Simulation summary

* VO2F (Pbam): r²SCAN+U, of the electrons alone, at long wavelengths Δn 0.763, refractive index 1.985
* Ga2Al3P3Se3 (Pmc21): r²SCANh, of the electrons alone, at long wavelengths Δn 0.071, refractive index 2.596
* ZrO4Se (Pnma): r²SCAN, of the electrons alone, at long wavelengths Δn 0.109, refractive index 1.944
* WBa2O5 (Pnma): HSE06, of the electrons alone, at long wavelengths Δn 0.078, refractive index 1.985
* Zr3Pd3Sb4 (I-43d): r²SCAN, of the electrons alone, at long wavelengths Δn 0.000, refractive index 5.407
* γ-Be2BO3F: r²SCAN, of the electrons alone, at long wavelengths Δn 0.112, refractive index 1.488
* GaBeAsTe (P3m1): r²SCAN, of the electrons alone, at long wavelengths Δn 0.006, refractive index 2.990
* Ti2HfZn3N6 (P31m): r²SCANh, of the electrons alone, at long wavelengths Δn 0.371, refractive index 2.921